wurtzite GaN (P6₃mc), B-for-Ga substitution paired with H in an interstitial position, charge +1 by r2SCAN (remark: such values missed their lab check, which had only other elements) => Ga 2p BE(defective) − BE(pristine), initial state only, 3-atom mean for the lower-valued of 2 kinds of site at 3.0 Å from the defect centre 0.35 eV, initial-state chemical shift of the gallium 2p binding energy, referenced to the perfect lattice, for the atom with the higher value of 2 distinct kinds lying 3.0 Å from the centre of the defect 0.75 eV, initial-state Ga 2p core-level binding-energy shift relative to the perfect crystal, averaged over 3 atoms 3.1 Å from the defect center 0.59 eV, initial-state Ga 2p core-level binding-energy shift relative to the perfect crystal, averaged over 2 atoms 3.4 Å from the defect center 0.49 eV, initial-state Ga 2p core-level binding-energy shift relative to the perfect crystal, averaged over 2 atoms 3.5 Å from the defect center 0.58 eV
β-Ga₂O₃, Si-for-Ga substitution paired with a missing Ga atom, charge -2, on the Ga site with 4 O at 1.84 to 1.87 Å by r2SCAN (remark: such values missed their lab check, which had only other elements) => initial-state Ga 2p core-level binding-energy shift relative to the perfect crystal, averaged over 4 atoms 2.8 Å from the defect center -0.64 eV, initial-state Ga 2p core-level binding-energy shift relative to the perfect crystal, averaged over 3 atoms 3.3 Å from the defect center -0.56 eV
InGaZnO₄ (P2/m), Re-for-Ga substitution, Ga and Zn ordered in rows, charge +4 by r2SCAN (remark: such values missed their lab check, which had only other elements) => Ga 2p binding energy shift relative to defect-free bulk in the initial-state approximation (single atom 3.3 Å from the defect centre) 1.64 eV, initial-state Zn 2p core-level binding-energy shift relative to the perfect crystal, averaged over 2 atoms 3.4 Å from the defect center 1.77 eV, initial-state Ga 2p core-level binding-energy shift relative to the perfect crystal, averaged over 2 atoms 3.5 Å from the defect center 1.60 eV, Zn 2p BE(defective) − BE(pristine), initial state only, 2-atom mean for the lower-valued of 2 kinds of site at 3.5 Å from the defect centre 1.58 eV, mean Zn 2p BE shift vs. defect-free bulk in the initial-state approximation (2 atoms 3.5 Å from the defect centre, higher-valued of 2 groups at this distance) 1.67 eV, In 3d binding energy shift relative to defect-free bulk in the initial-state approximation (single atom 3.8 Å from the defect centre) 1.32 eV
zincblende GaAs (F4̄3m), missing As atom, charge -1 by r2SCAN (remark: such values missed their lab check, which had only other elements; one k-point can split like atoms by about 0.3 eV) => Ga 2p binding energy shift relative to defect-free bulk in the initial-state approximation (single atom 2.0 Å from the defect centre) 0.16 eV, initial-state Ga 2p core-level binding-energy shift relative to the perfect crystal, averaged over 3 atoms 2.1 Å from the defect center 0.09 eV, initial-state Ga 2p core-level binding-energy shift relative to the perfect crystal, averaged over 4 atoms 4.8 Å from the defect center -0.36 eV